Simulation summary

| formula | symmetry | system | method | remark | result |
|---|---|---|---|---|---|
| zinc blende GaP | F-43m, No. 216 | gallium-site antimony, charge -1, spin 1/2, about C3v symmetry, nucleus: Ga with 4 P at 2.35 to 2.37 Å, 3.29 Å from the atom with the most spin, mean of 3 alike | PBEsol on HSE06 geometries | - | local spin population from Voronoi analysis 0.018 electrons |
| monoclinic HfO2 | - | oxygen-site tellurium, charge +1, spin 1/2, on the O site with 3 Hf at a mean 2.08 Å, about C1 symmetry, nucleus: Hf with 6 O at 2.02 to 2.29 Å and 1 Te at 2.68 Å, 2.68 Å from the atom with the most spin | r2SCAN on HSE06 geometries | this charge is never the stable one | local spin population from Voronoi analysis 0.105 electrons |
| c-Si | - | sulfur–fluorine defect pair (S_Si–F_i), charge 0, spin 1/2, about Cs symmetry, nucleus: Si with 1 F at 1.62 Å and 3 Si at 2.32 to 2.33 Å, 4.42 Å from the atom with the most spin | PBEsol on HSE06 geometries | probably depends on the cell's size; sensitive to the k-mesh | local spin population from Voronoi analysis 0.022 electrons |
| ordered Hf0.5Zr0.5O2 | Pc, No. 7 | lanthanum–tantalum defect pair (La_Zr–Ta_Hf), polar orthorhombic phase, Hf and Zr in alternate (001) planes, charge -1, spin 1/2, about C1 symmetry, nucleus: O with 1 Hf at 2.07 Å, 2 Zr at 2.19 to 2.20 Å and 1 Ta at 2.30 Å, 2.3 Å from the atom with the most spin | r2SCAN on HSE06 geometries | - | local spin population from Voronoi analysis 0.033 electrons |
| 4H-SiC | - | fluorine–magnesium defect pair (F_C–Mg_Si), 4H polytype, charge 0, spin 1/2, on the hexagonal site of C and the quasi-cubic site of Si, about C1 symmetry, nucleus: Si with 4 C at 1.88 to 1.89 Å, 2.92 Å from the atom with the most spin | PBEsol on HSE06 geometries | this charge is never the stable one | local spin population from Voronoi analysis 0.021 electrons |
| monoclinic ZrO2 | P21/c | Y on Zr's site next to interstitial H, charge +1, spin 1/2, about C1 symmetry, nucleus: Y with 7 O at 2.16 to 2.47 Å, part of the defect, 2.47 Å from the atom with the most spin | r2SCAN on HSE06 geometries | a lower, rearranged state exists | local spin population from Voronoi analysis 0.005 electrons |
| sapphire (Al2O3) | - | gold in an interstitial position, charge 0, spin 1/2, about C1 symmetry, nucleus: Al with 5 O at 1.77 to 1.99 Å, 2.41 Å from the atom with the most spin | DD-PBE0 on HSE06 geometries | this charge is never the stable one | local spin population from Voronoi analysis 0.037 electrons |
| hafnon (HfSiO4) | - | silicon–silicon defect pair (Si_Hf–Si_Hf), charge +1, spin 1/2, about C1 symmetry, nucleus: Hf with 8 O at 1.98 to 2.35 Å, 2.35 Å from the atom with the most spin | HSE | - | local spin population from Voronoi analysis -0.008 electrons; N_p↑ − N_p↓ in the atom's PAW sphere -0.001 electrons; d-orbital spin population in the atom's PAW sphere -0.008 electrons |
| zinc blende Si0.5Ge0.5 | - | silicon-site nickel, an ordered alloy, charge -1, spin 1/2, about Cs symmetry, nucleus: Ni with 4 Ge at 2.29 to 2.35 Å, part of the defect and with the most spin | r2SCAN on HSE06 geometries | not the lowest state that a search found; not HSE06's ground state | local spin population from Voronoi analysis 0.577 electrons |
| rutile GeO2 | P42/mnm, No. 136 | germanium-site yttrium, charge 0, spin 1/2, about Cs symmetry, nucleus: Y with 8 O at 2.05 to 3.02 Å, part of the defect, 2.3 Å from the atom with the most spin | DD-PBE0 on HSE06 geometries | - | local spin population from Voronoi analysis -0.005 electrons |
| c-BN | - | boron-site chromium, charge +1, spin 1, about Td symmetry, nucleus: Cr with 4 N at 1.77 Å, part of the defect and with the most spin | PBEsol on HSE06 geometries | - | local spin population from Voronoi analysis 1.838 electrons |
| ZB GaAs | - | gallium–gallium defect pair (Ga_As–Ga_As), charge 0, spin 1, about Cs symmetry, nucleus: Ga with 4 As at 2.45 to 2.47 Å, 6.13 Å from the atom with the most spin | HSE | the ground state is unsure | local spin population from Voronoi analysis 0.039 electrons; PAW-sphere s spin population of the atom 0.004 electrons; N_p↑ − N_p↓ in the atom's PAW sphere 0.027 electrons; d-orbital spin population in the atom's PAW sphere 0.007 electrons |
| α-quartz SiO2 | P3221 | Zr on Si's site next to interstitial Na, charge 0, spin 1/2, about C1 symmetry, nucleus: Na with 6 O at 2.14 to 2.47 Å, part of the defect, 3.16 Å from the atom with the most spin | DD-PBE0 on HSE06 geometries | this charge is never the stable one | local spin population from Voronoi analysis 0.003 electrons |
| rutile TiO2 | P42/mnm | Mg on Ti's site next to a vacancy of O, charge -1, spin 1/2, about C1 symmetry, nucleus: Ti with 6 O at 1.97 to 2.05 Å, with the most spin | DD-PBE0 on HSE06 geometries | - | local spin population from Voronoi analysis 0.619 electrons |
| cubic diamond (C) | - | substitutional palladium dopant, charge -2, spin 1, about C3v symmetry, nucleus: Pd with 12 C at 1.88 to 2.56 Å, part of the defect and with the most spin | r2SCAN on HSE06 geometries | - | local spin population from Voronoi analysis 0.594 electrons |
| diamond-cubic Ge | Fd-3m | Pt on Ge's site, at the measured lattice, charge -1, spin 1/2, about Cs symmetry, nucleus: Ge with 4 Ge at 2.45 Å, 6.2 Å from the atom with the most spin, mean of 2 alike | PBEsol on HSE06 geometries | not a gapped ground state in this method; sensitive to the k-mesh | local spin population from Voronoi analysis 0.019 electrons |